Computed values

DD-PBE0 on HSE06 geometries predicts that interstitial H in rutile TiO2 (P42/mnm) (charge 0, spin 1/2, about C1 symmetry, nucleus: Ti with 6 O at 1.90 to 2.01 Å, 3.56 Å from the atom with the most spin) (remark: hardly checked against measurements for such a metal; much of the isotropic part may be the PAW potential's error; the orbital term is left out, and may be large) has an isotropic ⁴⁷Ti hyperfine coupling a of -3.21 MHz.